{"compound": "substrate-free Hf0.5Zr0.5O2 film 6 cation layers thick, cut parallel to the (101) plane of the tetragonal P42/nmc crystal", "system": "indexed on a 3.6 × 3.6 × 5.2 Å cell, Hf and Zr in alternate planes, bare, doped with 1 Si for Hf per 45 Å² cell, dopants in the outermost cation layer", "method": "r2SCAN+rVV10", "remark": "not checked against measurements; the doped film is only metastable", "mean effective coordination number of Si": 3.9, "mean bond length of Si [Å]": 1.639, "mean Bader charge of Si [e]": 3.19, "mean change in the bond vectors far from the dopants [Å]": 0.01}
{"compound": "substrate-free ZrO2 film 6 cation layers thick, cut parallel to the (101) plane of the tetragonal P42/nmc crystal", "system": "indexed on a 3.6 × 3.6 × 5.2 Å cell, bare, doped with 1 Si for Zr per 45 Å² cell, dopants in the middle layers", "method": "r2SCAN+rVV10", "remark": "not checked against measurements", "mean effective coordination number of Si": 4.0, "mean bond length of Si [Å]": 1.687, "mean Bader charge of Si [e]": 3.20, "mean change in the bond vectors far from the dopants [Å]": 0.11}
{"compound": "vacuum-separated HfO2 (-111) slab containing 6 cation layers and constructed from the monoclinic structure (space group P21/c)", "system": "2×1 cell, bare, doped with 1 Si for Hf per 87 Å² cell, dopants in the second cation layer", "method": "r2SCAN+rVV10", "remark": "not checked against measurements", "mean effective coordination number of Si": 4.7, "mean bond length of Si [Å]": 1.775, "mean Bader charge of Si [e]": 3.18, "mean change in the bond vectors far from the dopants [Å]": 0.02}